Computed values

(001) orthorhombic ScAgSe2 surface (No. 19), 19.6 Å thick film / HSE / average distance from each atom to its closest neighbor 2.648 Å / height difference between the highest and lowest nuclei in the film 19.35 Å / shortest interatomic distance d_min 2.527 Å